Calculated properties

HSE06 on r2SCAN geometries predicts that an In atom (bonded to 6 O; 3.46 Å from the defect) at interstitial H (charge -1; as H on metal; nearest metals Zn at 1.7 Å, Zn at 1.7 Å, Zn at 2.4 Å, Zn at 2.5 Å and Zn at 3.0 Å) in amorphous InGaZnO4 cooled from the melt at 270 K/ps (remark: such values missed their lab check, which had only other elements; a learned potential made the glass; usually not the lowest form at this charge) has a QCC C_Q for In-115 of -213 MHz.
LAK on r2SCAN geometries predicts that an In atom (bonded to 5 O; 3.14 Å from the defect) at interstitial H (charge -1; as H on metal; nearest metals In at 1.7 Å, In at 2.4 Å, In at 3.1 Å, Zn at 3.3 Å and Zn at 3.6 Å) in a-InGaZnO (In:Ga:Zn = 4:2:3) (remark: such values missed their lab check, which had only other elements; a learned potential made the glass; usually not the lowest form at this charge; the sign means little, as η is near 1) has a QCC C_Q for In-115 of -311 MHz.
r2SCAN meta-GGA predicts that an In atom (bonded to 5 O and 1 H; to 5 O without the defect; 2.42 Å from the defect) at interstitial H (charge -1; as H on metal; nearest metals Ga at 1.6 Å, Ga at 2.4 Å, In at 2.4 Å, Zn at 2.5 Å and Zn at 3.2 Å) in a-InGaZnO (In:Ga:Zn = 1:1:2) (remark: such values missed their lab check, which had only other elements; a learned potential made the glass; usually not the lowest form at this charge; the sign means little, as η is near 1) has a QCC C_Q for In-115 of 212 MHz and a quadrupolar asymmetry parameter ηQ of 0.94.
LAK on r2SCAN geometries gives an In atom (bonded to 6 O at 2.11 to 2.28 Å) in a-InGaZnO (In:Ga:Zn = 2:1:1) (pristine, quenched model 1) (remark: such values missed their lab check, which had only other elements; a learned potential made the glass) a QCC C_Q for In-115 of 209 MHz.
HSE06 on r2SCAN geometries predicts that an In atom (bonded to 6 O; to 5 O without the defect; 3.63 Å from the defect) at an O vacancy holding one H (charge -1; as H on metal; the missing O was bonded to 3 In; nearest metals In at 2.1 Å, In at 2.2 Å, In at 2.4 Å, Ga at 2.9 Å and In at 3.5 Å) in amorphous In-Ga-Zn oxide (In:Ga:Zn = 10:1:1) (remark: such values missed their lab check, which had only other elements; a learned potential made the glass; it may ionize in a larger cell; metals trap two of the electrons, and in HSE06 such forms are almost never as stable as charge +1; includes a lasting rearrangement of the glass) has a QCC C_Q for In-115 of 234 MHz.
HSE06 on r2SCAN geometries gives an In atom (bonded to 5 O; 3.66 Å from the defect) at interstitial H (charge +1; as a hydroxyl; nearest metals Zn at 2.3 Å, Zn at 2.5 Å, In at 2.7 Å, Ga at 2.9 Å and Ga at 3.0 Å) in a-InGaZnO (In:Ga:Zn = 2:2:1) (remark: such values missed their lab check, which had only other elements; a learned potential made the glass; includes a lasting rearrangement of the glass) a QCC C_Q for In-115 of 347 MHz.
r2SCAN with semicore states predicts that an In atom (bonded to 7 O at 2.20 to 2.55 Å) in amorphous In-Ga-Zn oxide (In:Ga:Zn = 3:1:1) (defect-free, quenched sample 2) (remark: such values missed their lab check, which had only other elements; a learned potential made the glass) has a QCC C_Q for In-115 of 175 MHz.
HSE06 on r2SCAN geometries gives an In atom (bonded to 4 O and 1 H; to 5 O without the defect; 2.15 Å from the defect) at an O vacancy holding one H (charge +1; as H on metal; the missing O was bonded to 2 In and 2 Zn; nearest metals Zn at 1.9 Å, In at 2.0 Å, In at 2.2 Å, Zn at 2.4 Å and Zn at 3.0 Å) in a-InGaZnO (In:Ga:Zn = 5:1:6) (remark: such values missed their lab check, which had only other elements; a learned potential made the glass) a QCC C_Q for In-115 of 336 MHz.
LAK on r2SCAN geometries gives an In atom (bonded to 6 O; 3.99 Å from the defect) at an O vacancy holding one H (charge +1; as H on metal; the missing O was bonded to 2 In and 1 Ga; nearest metals In at 2.0 Å, In at 2.2 Å, Ga at 2.9 Å, In at 3.3 Å and In at 3.9 Å) in amorphous In-Ga-Zn oxide (In:Ga:Zn = 4:1:1) (remark: such values missed their lab check, which had only other elements; a learned potential made the glass; includes a lasting rearrangement of the glass) a QCC C_Q for In-115 of 121 MHz.
r2SCAN meta-GGA gives an In atom (bonded to 6 O; 3.88 Å from the defect) at interstitial H (charge -1; as H on metal; nearest metals In at 1.8 Å, In at 2.2 Å, In at 2.5 Å, In at 3.0 Å and In at 3.1 Å) in a-InGaO (In:Ga = 3:1) (remark: such values missed their lab check, which had only other elements; a learned potential made the glass; usually not the lowest form at this charge) a QCC C_Q for In-115 of -173 MHz and a quadrupolar asymmetry parameter ηQ of 0.24.
HSE06 on r2SCAN geometries gives an In atom (bonded to 6 O at 2.06 to 2.63 Å) in amorphous In-Ga-Zn oxide (In:Ga:Zn = 3:1:2) (defect-free, quenched sample 6) (remark: such values missed their lab check, which had only other elements; a learned potential made the glass) a QCC C_Q for In-115 of 294 MHz.
LAK on r2SCAN geometries gives an In atom (bonded to 5 O; 3.91 Å from the defect) at an O vacancy holding one H (charge +1; as H on metal; the missing O was bonded to 3 In; nearest metals In at 2.1 Å, In at 2.3 Å, In at 3.1 Å, In at 3.7 Å and In at 3.9 Å) in amorphous In2O3 (remark: such values missed their lab check, which had only other elements; a learned potential made the glass; includes a lasting rearrangement of the glass) a QCC C_Q for In-115 of -219 MHz.
LAK on r2SCAN geometries gives an In atom (bonded to 6 O; 3.86 Å from the defect) at interstitial H (charge -1; as H on metal; nearest metals Ga at 1.6 Å, Ga at 2.5 Å, Ga at 2.5 Å, In at 2.9 Å and Ga at 3.2 Å) in a-InGaO (In:Ga = 1:1) (remark: such values missed their lab check, which had only other elements; a learned potential made the glass; usually not the lowest form at this charge) a QCC C_Q for In-115 of -174 MHz.
LAK on r2SCAN geometries gives an In atom (bonded to 5 O; 3.82 Å from the defect) at interstitial H (charge +1; as a hydroxyl; nearest metals Zn at 2.4 Å, Zn at 2.4 Å, In at 2.7 Å, In at 2.8 Å and In at 2.8 Å) in amorphous In-Ga-Zn oxide (In:Ga:Zn = 2:1:3) (remark: such values missed their lab check, which had only other elements; a learned potential made the glass) a QCC C_Q for In-115 of -307 MHz.
HSE06 on r2SCAN geometries gives an In atom (bonded to 6 O; 3.43 Å from the defect) at interstitial H (charge -1; as H on metal; nearest metals Zn at 1.7 Å, In at 1.8 Å, Zn at 2.5 Å, In at 2.8 Å and Zn at 3.3 Å) in a-InZnO (In:Zn = 1:1) (remark: such values missed their lab check, which had only other elements; a learned potential made the glass; usually not the lowest form at this charge) a QCC C_Q for In-115 of -115 MHz.